According to r2SCAN+rVV10, Ta(NtBu)(NEt2)3 adsorbed on bare GaN(10-10) (coverage 0.55 per nm², intact) (remark: partly dissociated, with a bond stretched by over 18%) has a shortest bond from adsorbate Ta to surface N of 2.16 Å, a shortest bond from adsorbate N to surface Ga of 1.98 Å, a largest change in Ta-N bond length on adsorption of 0.419 Å, a largest change in C-N bond length on adsorption of 0.043 Å and a largest change in C-H bond length on adsorption of -0.012 Å.